DFT results

| crystal | symmetry | functional | remark | result |
|---|---|---|---|---|
| Au3Ga2 | P-3m1, #164 | r²SCAN | - | minimum optical phonon frequency ω_min at the Γ point (imaginary modes negative) 44.50 1/cm |
| GaIn3SSe2Te | Pm, #6 | HSE06 | doubtful: it includes the strain energy of another functional's geometry | E_mix (ref. In3GaTeS3 and In3GaTeSe3, both Pm) -0.796 meV atom⁻¹ |
| InGa4Al3P8 | R3m | r²SCAN | - | crystallographic density D_x 3.567 g/cm³; average nearest-neighbor distance ⟨d_NN⟩ 2.372 Å; unit-cell edge length a 3.901 Å; length of lattice vector c 76.56 Å; mean distance d_avg of the 4 nearest atoms from the P site 2.391 Å |
| NbPt3 | Pm-3m, #221 | PET-OMAD-S (machine-learned potential) | - | compression modulus 247 GPa |
| Nb3Co4Cu | I4/mmm | MACE-MPA-0 (machine-learned potential) | - | compression modulus 196 GPa |
| Ga2Te3 | Imm2 | r²SCAN | - | minimum optical phonon frequency ω_min at the Γ point (imaginary modes negative) 33.15 1/cm |
| AsAuCu2Se4 | I-42m, #121 | rev-vdW-DF2 | - | mean density of states in a window of roughly ±0.4 eV centred on E_F 0.356 states/eV per atom |
| AlGaGe2Sr2Zn4 | Amm2, #38 | r²SCAN | - | V/N 20 Å3/atom |